DFT results

Q: What does r2SCAN give for CuAl2-type Zr2Ni?
A: The resistivity at 300 K is 88 μΩ cm.

Q: What does r2SCAN give for Ba5Zn2(BO3)4F2 (space group No. 15) (absolute temperature 300 K)?
A: The cubic forces at classical thermal displacements percent of harmonic is 16, the four phonon percent of heat carrying phonons scattering is 18 and the tunnelling percent of conductivity is 35.